Computed values

Ti3O (P-31c), r2SCAN structure by HSE06 + Boltzmann transport with a constant mean free path (remark: the same calculation in r2SCAN missed its lab check; the mean Hall coefficient's sign depends on the scattering that is assumed; so anisotropic that a polycrystal's value can lie far from the mean) → ordinary weak-field Hall coefficient at 295 K (negative if electron-like) (field along a) -7.24 ×10⁻¹⁰ m³/C, ordinary weak-field Hall coefficient at 295 K (negative if electron-like) (field along c) 18.6 ×10⁻¹⁰ m³/C, ordinary weak-field Hall coefficient at 295 K (negative if electron-like) (averaged over directions) 1.38 ×10⁻¹⁰ m³/C
Na2Tl (C2221), r2SCAN structure, axes a < c < b by r2SCAN+SOC + Boltzmann transport with a constant relaxation time (remark: the same calculation in r2SCAN missed its lab check on Hall coefficients for a constant mean free path; its Fermi surface is small, so slight doping could change this greatly) → ordinary weak-field Hall coefficient at 295 K (negative if electron-like) (field along a) -44.7 ×10⁻¹⁰ m³/C, ordinary weak-field Hall coefficient at 295 K (negative if electron-like) (field along b) -128 ×10⁻¹⁰ m³/C, ordinary weak-field Hall coefficient at 295 K (negative if electron-like) (field along c) -145 ×10⁻¹⁰ m³/C, ordinary weak-field Hall coefficient at 295 K (negative if electron-like) (averaged over directions) -106 ×10⁻¹⁰ m³/C
SrRu4Sb12 (Im-3), r2SCAN structure by LAK + Boltzmann transport with a constant mean free path (remark: the same calculation in r2SCAN missed its lab check; may not be converged) → ordinary weak-field Hall coefficient at 295 K (negative if electron-like) 10.3 ×10⁻¹⁰ m³/C
GaLi2Pt (F-43m, No. 216), r2SCAN structure by r2SCAN+SOC + Boltzmann transport with a constant mean free path (remark: the same calculation in r2SCAN missed its lab check; the mean Hall coefficient's sign depends on the scattering that is assumed) → ordinary weak-field Hall coefficient at 295 K (negative if electron-like) -0.325 ×10⁻¹⁰ m³/C
alpha-nickel diarsenide, r2SCAN structure, axes a < b < c by LAK + Boltzmann transport with a constant relaxation time (remark: the same calculation in r2SCAN missed its lab check on Hall coefficients for a constant mean free path; a component's sign depends on the scattering that is assumed) → ordinary weak-field Hall coefficient at 295 K (negative if electron-like) (field along a) -15.1 ×10⁻¹⁰ m³/C, ordinary weak-field Hall coefficient at 295 K (negative if electron-like) (field along b) 6.37 ×10⁻¹⁰ m³/C, ordinary weak-field Hall coefficient at 295 K (negative if electron-like) (field along c) 4.47 ×10⁻¹⁰ m³/C, ordinary weak-field Hall coefficient at 295 K (negative if electron-like) (averaged over directions) -1.42 ×10⁻¹⁰ m³/C
Cu4Ge4Y3 (Immm, No. 71), r2SCAN structure, axes a < b < c by HSE06 + Boltzmann transport with a constant relaxation time (remark: the same calculation in r2SCAN missed its lab check on Hall coefficients for a constant mean free path; so anisotropic that a polycrystal's value can lie far from the mean) → ordinary weak-field Hall coefficient at 295 K (negative if electron-like) (field along a) 6.01 ×10⁻¹⁰ m³/C, ordinary weak-field Hall coefficient at 295 K (negative if electron-like) (field along b) 2.13 ×10⁻¹⁰ m³/C, ordinary weak-field Hall coefficient at 295 K (negative if electron-like) (field along c) 9.36 ×10⁻¹⁰ m³/C, ordinary weak-field Hall coefficient at 295 K (negative if electron-like) (averaged over directions) 5.83 ×10⁻¹⁰ m³/C
CaGe2Ni2 (I4/mmm, No. 139), r2SCAN structure by PBEsol + Boltzmann transport with a constant relaxation time (remark: the same calculation in r2SCAN missed its lab check on Hall coefficients for a constant mean free path) → ordinary weak-field Hall coefficient at 295 K (negative if electron-like) (field along a) 1.34 ×10⁻¹⁰ m³/C, ordinary weak-field Hall coefficient at 295 K (negative if electron-like) (field along c) 0.592 ×10⁻¹⁰ m³/C, ordinary weak-field Hall coefficient at 295 K (negative if electron-like) (averaged over directions) 1.09 ×10⁻¹⁰ m³/C
Au3Cd (Pm-3m, No. 221) by r2SCAN + Boltzmann transport with electron-phonon scattering (remark: this method missed its lab check on Hall coefficients for a constant mean free path) → ordinary weak-field Hall coefficient at 295 K (negative if electron-like) -0.497 ×10⁻¹⁰ m³/C, phonon-limited Hall mobility at 295 K 8.0 cm²/(V s)